Computed values

When NiCo2Ge2 (P4/mbm) (at 20 GPa) is calculated with vdW-DF-C09, the density of states within about 0.2 eV of the Fermi level is 0.634 states/eV per atom.